Computed values

Calculations on RbNa2BiTe3 [P213] with r2SCAN+rVV10 yield a ΔH$_{f}$ of -0.84 eV per atom.
With r2SCAN, we obtain for monoclinic CsTaAs$_{2}$ [C2/c] a ΔH$_{f}$ of -0.43 eV per atom.
With r2SCAN+rVV10, we obtain for tetragonal BaPdGa$_{6}$ [P4/mmm] a ΔH$_{f}$ of -0.51 eV per atom.
With r2SCAN, we obtain for RuB2 [P63/mmc] a ΔH$_{f}$ of -0.26 eV per atom.
With HSE06, we obtain for monoclinic SrB$_{5}$C$_{2}$N$_{2}$H$_{3}$ [Cm] a ΔH$_{f}$ of -0.62 eV per atom.
With r2SCAN, we obtain for monoclinic La$_{12}$Nb$_{3}$IO$_{28}$ [Pm] a ΔH$_{f}$ of -3.35 eV per atom.
Calculations on orthorhombic W$_{2}$FeNiB$_{2}$ [Pmn2$_{1}$] with r2SCAN yield a ΔH$_{f}$ of -0.32 eV per atom.
Calculations on TiSi5N8 [Pm] with HSE06 yield a ΔH$_{f}$ of -1.17 eV per atom.
Calculations on Li5V12O30 [Amm2] with r2SCAN yield a ΔH$_{f}$ of -2.54 eV per atom.
Calculations on orthorhombic Th$_{2}$Ge$_{2}$SiTe [Amm2] with r2SCAN yield a ΔH$_{f}$ of -0.88 eV per atom.
Calculations on trigonal Nb$_{5}$VC$_{3}$ [P31m] with r2SCAN yield a ΔH$_{f}$ of -0.54 eV per atom.
With r2SCAN, we obtain for Hf5Ti2N8 [Cmcm] a ΔH$_{f}$ of -1.90 eV per atom.